Simulation summary

Ca2YAg9 [R-3m] by DFT-r2SCAN -> ε_2 at 3 eV excluding the intraband (Drude) term 2.8, ε_2 at 5 eV excluding the intraband (Drude) term 4.4
Re3B [Cmcm] by DFT-r2SCAN -> ε_2 at 3 eV excluding the intraband (Drude) term 20, ε_2 at 5 eV excluding the intraband (Drude) term 17
MgIn₂Ga₂ [P4/mbm, #127] by DFT-r2SCAN -> ε_2 at 0.5 eV excluding the intraband (Drude) term 110, ε_2 at 0.75 eV excluding the intraband (Drude) term 100, ε_2 at 1 eV excluding the intraband (Drude) term 73, ε_2 at 1.25 eV excluding the intraband (Drude) term 52, ε_2 at 1.5 eV excluding the intraband (Drude) term 42, ε_2 at 2 eV excluding the intraband (Drude) term 22
SrCa₂Cu₆ [P6/mmm, #191] by DFT-r2SCAN -> ε_2 at 0.5 eV excluding the intraband (Drude) term 51, ε_2 at 0.75 eV excluding the intraband (Drude) term 13, ε_2 at 1 eV excluding the intraband (Drude) term 7.0, ε_2 at 1.25 eV excluding the intraband (Drude) term 18, ε_2 at 1.5 eV excluding the intraband (Drude) term 15, ε_2 at 2 eV excluding the intraband (Drude) term 8.9
Rb4Hg2O [C2/m] by DFT-r2SCAN -> ε_2 at 0.5 eV excluding the intraband (Drude) term 18, ε_2 at 0.75 eV excluding the intraband (Drude) term 8.7, ε_2 at 1 eV excluding the intraband (Drude) term 7.1, ε_2 at 1.25 eV excluding the intraband (Drude) term 6.7, ε_2 at 1.5 eV excluding the intraband (Drude) term 4.9, ε_2 at 2 eV excluding the intraband (Drude) term 3.2
Ca₂Ni₄GaGe₃ [P4̄m2, #115] by DFT-r2SCAN -> ε_2 at 3 eV excluding the intraband (Drude) term 6.8, ε_2 at 5 eV excluding the intraband (Drude) term 7.4
CaZnIn₂ [Cmcm, #63] by DFT-r2SCAN -> ε_2 at 0.5 eV excluding the intraband (Drude) term 29, ε_2 at 0.75 eV excluding the intraband (Drude) term 35, ε_2 at 1 eV excluding the intraband (Drude) term 39, ε_2 at 1.25 eV excluding the intraband (Drude) term 32, ε_2 at 1.5 eV excluding the intraband (Drude) term 32, ε_2 at 2 eV excluding the intraband (Drude) term 33
Y2RuSnC [P4/mmm] by DFT-r2SCAN -> ε_2 at 0.5 eV excluding the intraband (Drude) term 45, ε_2 at 0.75 eV excluding the intraband (Drude) term 32, ε_2 at 1 eV excluding the intraband (Drude) term 21, ε_2 at 1.25 eV excluding the intraband (Drude) term 17, ε_2 at 1.5 eV excluding the intraband (Drude) term 16, ε_2 at 2 eV excluding the intraband (Drude) term 17